Calculated properties

* Ru(0001) slab with an ordered (2×2) overlayer of O adatoms in threefold hcp positions (¼ monolayer), surface Ru atom (bonded to 9 Ru, and to Cl of the adsorbate; 1.2 Å below the adsorbate-free surface's top heavy atom; one of 3 alike) beside reacted Si(nPr)Cl3 (split into C3H7ClSi (on O and Ru) and 2 × Cl (on Ru)), at a coverage of 0.99/nm²: r2SCAN+rVV10 (remark: other products may be lower) minimum bond distance r_min(Ru–Ru) 2.58 Å, upper end of the Ru–Ru bond-length range 2.75 Å, d(Ru–Cl_ads) 2.55 Å